Crystal & Symmetry & Case & Theory & Computed E$_g$ [eV] \\
\hline
Co$_2$PdPt & P4mm & lattice parameters set to FeCo$_2$Pd values & HLE17 & 0.00 \\